{"compound": "BN", "space_group": "F-43m", "system": "S-on-N substitution next to interstitial H", "method": "PBE0", "complex binding energy (S_N• + Hᵢ′ ⇌ (S_N–Hᵢ)×, > 0 is attractive) [eV]": 1.60}
{"compound": "Co₅Si(010) surface", "space_group": "Pmmn", "system": "terminated by half a layer of CoSi, with 2 Co beneath", "method": "r²SCAN", "outward shift δz of outer Co atoms with respect to mid-slab [angstrom]": -0.15, "outward shift δz of outer Si atoms with respect to mid-slab [angstrom]": -0.17}
{"compound": "Nd₃Au₃Bi₄(211) surface", "space_group": "I-43d", "system": "Au-terminated, with Bi beneath", "method": "r²SCAN+rVV10", "workfunction [eV]": 4.43}
{"compound": "BaNbSbO6", "space_group": "P-31c", "system": "interstitial O", "method": "HSE", "(0/−2) level relative to the valence band maximum [eV]": 3.24, "(0/−2) level's depth below the conduction band minimum [eV]": 0.96}